Simulation summary

Compound, System, Functional, Remark, Result
bond scission of adsorbed SiH₃ that gives SiH₂* and H* on molybdenum (321), -, RPBE//rev-vdW-DF2, -, activation barrier from the adsorbed reactant 0.09 eV
helium–chromium neutral-atom pair in isolation, "lowest electronic state found, relative to the separate atoms", scalar-relativistic CCSD(T), not checked against measurements, interaction energy (0.07 Å apart) 6129.7 eV; interaction energy (0.1 Å apart) 3634.7 eV; interaction energy (0.125 Å apart) 2567.8 eV; interaction energy (0.15 Å apart) 1909.8 eV; interaction energy (0.2 Å apart) 1155.1 eV; interaction energy (0.25 Å apart) 742.1 eV
a free-standing (100) film of 8 cation layers cut from anatase (I41/amd) TiO2, "2×1 cell, with 2 × (O replaced by 2 F) on each face per 72 Å² cell", r2SCAN+rVV10, not checked against measurements, "surface energy (mean of both faces, relative to the crystal and free HF and H2O at 0 K) 0.19 J/m2; energy change from the bare film (per O replaced by 2 F, taking up HF and giving off H2O, negative if favorable) -1.745 eV; magnitude of the difference between its faces' vacuum levels 0.00 eV; change in ionisation energy from the bare film (from the bulk band edge, mean of both faces) 1.27 eV"
α-cristobalite SiO2(101) with 4.9 single silanols per nm², "reaction O-SiHCl2* + H → O-SiCl2* + H2 (hydrogen abstraction by a radical; following O-H* + SiHCl3 → O-SiHCl2* + HCl; the grafted Si is bonded to one O of the surface), 1.63 nm² cell", HSE06-D3(BJ)//r2SCAN+rVV10 with a CCSD(T) cluster correction, not checked against measurements, "reaction energy (from the separated reactants to the separated products) -0.44 eV; reaction energy (from the separated reactants to the adsorbed products, before desorption) -0.52 eV; desorption energy of the gaseous product 0.08 eV"